Computed values

AM05 gives MgGePAs (R3m) an average DOS within approximately ±0.2 eV of the Fermi level of 0.346 states/eV per atom and an average vF of 3.243 10⁵ m/s.